1. Ni₄Pd₄Pt (I4/mmm, tetragonal), gold at the nickel position, substitution level 1/12: TM density of states N(E) averaged over approximately E_F ± 0.4 eV 1.237 states/eV per atom, spin polarisation in the vicinity of the Fermi level -60.65 %, total spin moment per cell 14.7 μB, max. atomic spin moment m_s 0.932 μB
2. Ge₃NiSr (I4mm, tetragonal), neutral strontium-site vacancy, simulation box of 25 atoms: DFT (PBEsol) density of states N(E) averaged over approximately E_F ± 0.4 eV 0.370 states/eV per atom
3. AuGa₂Sc₄Zn (R3̄m, rhombohedral), lithium at the zinc position, substitution level 1/4: DFT (PBEsol) density of states N(E) averaged over approximately E_F ± 0.4 eV 0.720 states/eV per atom
4. D019 InTi₃, palladium at the indium position, substitution level 1/6: DFT (LDA) density of states N(E) averaged over approximately E_F ± 0.4 eV 1.391 states/eV per atom
5. AgCo₂S₄ (I4₁/amd, tetragonal), selenium at the sulfur position, substitution level 1/16: DFT (PBEsol) density of states N(E) averaged over approximately E_F ± 0.4 eV 0.524 states/eV per atom
6. InN₂STi₄ (Amm2, orthorhombic): DFT (r2SCAN) density of states N(E) averaged over approximately E_F ± 0.4 eV 0.491 states/eV per atom
7. P₂ScTi₂Zr (I4mm, tetragonal), boron at the phosphorus position (next to 4 Sc, 4 Ti and 1 Zr), substitution level 1/10: r2SCAN+SOC density of states N(E) averaged over approximately E_F ± 0.4 eV 0.766 states/eV per atom
8. Ag₃AlZn₃ (P6₃/m, hexagonal), neutral zinc antisite on the aluminum site, simulation box of 28 atoms: N12 (remark: doubtful) density of states N(E) averaged over approximately E_F ± 0.4 eV 0.241 states/eV per atom